DFT-r2SCAN predicts that YNiB2 (space group Cmcm) has a shear modulus of 122 GPa and a Young's modulus of 297 GPa.
DFT-r2SCAN predicts that Hg2AuGaO4 (space group P2/m) has a formation energy of -0.78 eV/atom.
DFT-r2SCAN gives MnPd3H (space group Pm-3m) a volume of 12.4 Å³/atom.
DFT-HSE06 predicts that TlPdCl3 (space group Cmcm) has a computed band gap of 2.27 eV.
DFT-r2SCAN gives SbSF (space group Cmc21) a density of 4.39 g/cm³, an energy above competing phases of 51 meV/atom and a cohesive energy of 3.35 eV/atom.
r²SCAN+rVV10 predicts that CsCaFeTe3 (space group Cmcm) has a density of 4.64 g/cm³, an energy above competing phases of 57 meV/atom and a cohesive energy of 3.60 eV/atom.
r²SCAN+U predicts that Rb5Co2O7 (space group Fmm2) has a density of 3.54 g/cm³ and an energy above competing phases of 81 meV/atom.
DFT-HSE06 gives NiTa2Se3S2 (space group Cmcm) a computed band gap of 0.00 eV.
DFT-r2SCAN predicts that Be2BrF3 (space group P2_1) has a formation energy of -2.90 eV/atom.
r²SCAN+rVV10 gives CsZn2PS (space group I4mm) a formation energy of -0.80 eV/atom.
r²SCAN+rVV10 gives VReO6 (space group P1) a bulk modulus of 62 GPa.
r²SCAN+U+rVV10 predicts that MgMnCl4 (space group P2/c) has a formation energy of -1.89 eV/atom.
DFT-PBE predicts that TiCoGe (space group P-62m) has a formation energy of -0.60 eV/atom.
DFT-r2SCAN gives NaEuGaS3 (space group C2/m) (remark: the magnetic order is undecided) a net magnetic moment of 1.17 μB/atom.
r²SCAN+rVV10 gives ReOCl4 (space group I4) a net magnetic moment of 0.00 μB/atom.
DFT-r2SCAN gives MnFeCrO4 (space group Imma) a formation energy of -2.07 eV/atom.